vdW-DF2 predicts that ZrTiGe (space group P-62m) has a density of states within about 0.2 eV of the Fermi energy of 0.745 states/eV per atom. OFR2 predicts that Hf1 Mg2 Sc2 (space group I4/mmm) (keeping the Mg₂Sc₂Ti lattice) has a density of states within about 0.2 eV of the Fermi energy of 0.771 states/eV per atom. HSE06 hybrid DFT gives TiMo3 (space group Fm-3m) (at 5 GPa) a density of states within about 0.2 eV of the Fermi energy of 0.653 states/eV per atom and an average band velocity magnitude at EF of 6.680 10⁵ m/s. PBEsol+SOC predicts that Pd1 Pt1 (space group Pmmn) has a density of states within about 0.2 eV of the Fermi energy of 1.713 states/eV per atom. GGA-PBEsol predicts that FeMn (space group Pmma) has a density of states within about 0.2 eV of the Fermi energy of 1.189 states/eV per atom and an average band velocity magnitude at EF of 2.966 10⁵ m/s. GGA-PBEsol predicts that Br6 K1 Re1 (space group R3̄) (biaxially strained by -3% in the (0001) plane) has a density of states within about 0.2 eV of the Fermi energy of 0.539 states/eV per atom, a spin polarization near EF of 99.64 %, a largest local spin magnetic moment μ_spin of 1.436 Bohr magnetons, an energy difference ΔE with respect to the unstrained lattice of 6.078 meV per atom and an average in-plane normal stress (+ tensile, − compressive) of -0.961 GPa. DFT-LDA gives Cu3Se2 (space group R32) a density of states within about 0.2 eV of the Fermi energy of 0.859 states/eV per atom. vdW-DF-C09 predicts that Ba1 N3 Ru1 (space group Pmc2₁) has a density of states within about 0.2 eV of the Fermi energy of 0.251 states/eV per atom. HSE06 hybrid DFT gives Al3 U1 (space group Pm3̄m) (remark: not the ground state) a density of states within about 0.2 eV of the Fermi energy of 0.382 states/eV per atom, a spin polarization near EF of 2.59 % and a largest local spin magnetic moment μ_spin of 2.377 Bohr magnetons. PBEsol+SOC predicts that Fe5Si (space group P-62m) (+1% biaxial strain in the (0001) plane) has a density of states within about 0.2 eV of the Fermi energy of 1.158 states/eV per atom, a largest local spin magnetic moment μ_spin of 0.977 Bohr magnetons and a largest orbital moment magnitude on any atom of 0.030 Bohr magnetons. TM gives Mn7 Si1 (space group Fm3̄m) (remark: doubtful) a density of states within about 0.2 eV of the Fermi energy of 0.860 states/eV per atom, a spin polarization near EF of -21.38 % and a largest local spin magnetic moment μ_spin of 3.470 Bohr magnetons. r2SCAN meta-GGA gives Al1 Mo1 V2 (space group P4₂/mmc) (-1.5% axial strain in the [110] direction) a density of states within about 0.2 eV of the Fermi energy of 1.291 states/eV per atom. GGA-PBEsol gives Ir4 Mg1 Sc1 (space group F4̄3m) (+1% axial strain in the [111] direction) a density of states within about 0.2 eV of the Fermi energy of 0.895 states/eV per atom, an energy difference ΔE with respect to the unstrained lattice of 1.475 meV per atom and a uniaxial tensile stress (negative in compression) of 2.898 GPa. DFT-LDA predicts that Pb2SnHgS4 (space group P2/m) has a density of states within about 0.2 eV of the Fermi energy of 0.110 states/eV per atom. r2SCAN meta-GGA predicts that Cd3N2 (space group R-3c) has a density of states within about 0.2 eV of the Fermi energy of 0.113 states/eV per atom. N12 gives In3 S2 Te2 (space group C2/m) a density of states within about 0.2 eV of the Fermi energy of 0.188 states/eV per atom. HSE03 gives Ga2 Ti1 Zn1 (space group P4/mmm) a density of states within about 0.2 eV of the Fermi energy of 0.241 states/eV per atom, an average band velocity magnitude at EF of 7.809 10⁵ m/s, a Hill-averaged shear modulus GH of 73.15 GPa, an E_VRH of 180.1 GPa, an elastic constant C11 of 212.9 GPa and an elastic constant C12 of 56.76 GPa. r2SCAN meta-GGA predicts that Cr2 Ti3 (space group R3̄m) (keeping the Ti₃Mo₂ lattice) has a density of states within about 0.2 eV of the Fermi energy of 0.788 states/eV per atom. r2SCAN meta-GGA predicts that Ir2Co3PtAl2 (space group Pmmm) has a density of states within about 0.2 eV of the Fermi energy of 0.478 states/eV per atom, a spin polarization near EF of -40.32 % and a largest local spin magnetic moment μ_spin of 1.972 Bohr magnetons. r2SCAN meta-GGA predicts that Mo2 O6 Ti1 V1 (space group R3) (+2% uniaxial deformation along [0001], cell otherwise fixed) (remark: doubtful: a control may not isolate what it is meant to, or may not be quite as described) has a density of states within about 0.2 eV of the Fermi energy of 0.310 states/eV per atom, a spin polarization near EF of -48.68 %, a largest local spin magnetic moment μ_spin of 1.901 Bohr magnetons and an energy difference ΔE with respect to the unstrained lattice of -74.88 meV per atom. r2SCAN+D3(BJ)-ATM gives C1 N2 Ti3 Zr3 (space group P31m) a density of states within about 0.2 eV of the Fermi energy of 0.643 states/eV per atom, a spin polarization near EF of 15.81 % and a largest local spin magnetic moment μ_spin of 0.191 Bohr magnetons. HSE06+D3(BJ) predicts that TiSeTe (space group P21/m) has a density of states within about 0.2 eV of the Fermi energy of 0.156 states/eV per atom. mBEEF predicts that In5 N2 P2 Sb1 (space group I4̄m2) has a density of states within about 0.2 eV of the Fermi energy of 0.190 states/eV per atom. r2SCAN meta-GGA gives CoPtAuAgSn4 (space group Cm) a density of states within about 0.2 eV of the Fermi energy of 0.492 states/eV per atom.